First-principles data

compound  case  method  remark  electron affinity (EA) [eV]
La2GeBr2  nanosheet, +1.6% biaxial strain in its plane  GGA-PBEsol  -  4.21
BiSbSeTe2  nanosheet  vdW-DF  doubtful  4.51